Computed values

With r2SCAN+D4, we obtain for BiAsO3 in P-1, triclinic a ΔEf of -1.4 eV atom⁻¹.